HSE06 gives a C atom occupying a B lattice site in c-boron nitride (lowest-energy configuration for each charge state) (remark: not checked against measurements) a ΔEf (q = +1, EF = E_VBM) at a hydrostatic volume change ΔV/V0 = -1.5% of -47 meV, a ΔEf (q = +1, EF = E_VBM) at a hydrostatic volume change ΔV/V0 = +1.5% of 46 meV, a formation energy shift for q = +1 at EF = EV under -2% in-plane biaxial strain on (001), energetically preferred orientation of 11 meV, a formation energy shift for q = +1 at EF = EV under +2% in-plane biaxial strain on (001), energetically preferred orientation of 278 meV, a formation energy at -1% strain under [110] uniaxial stress relative to the unstrained crystal, charge state +1, energetically most favourable orientation, Fermi level at the valence band maximum of 29 meV and a formation energy at +1% strain under [110] uniaxial stress relative to the unstrained crystal, charge state +1, energetically most favourable orientation, Fermi level at the valence band maximum of 71 meV.